Calculated properties

- CoNiO₂ (P2/m, No. 10), biaxially strained by -1.2% in the (001) plane: LDA maximum spin magnetic moment on a single atom 2.216 μB, total energy per atom referenced to zero strain 3.325 meV atom⁻¹, mean in-plane stress σ∥ (positive = tensile) -5.556 GPa
- Cs₂NaAlCl₆ (Fm-3m, No. 225), biaxially strained by -2% in the (001) plane: SevenNet-l3i5 (machine-learned potential) total energy per atom referenced to zero strain 2.701 meV atom⁻¹, mean in-plane stress σ∥ (positive = tensile) -0.791 GPa
- MoW₃ (Fm-3m, No. 225), in the TaW₃ lattice: GGA-PBEsol (remark: doubtful: the k-mesh, or the interpolation on it, may be too coarse) density of states at the Fermi level 0.541 states/eV per atom, Fermi-surface average of vF 4.930 10⁵ m/s
- MgSnTa2O8 (Amm2): mBJ calculated direct gap Eg,dir 3.612 eV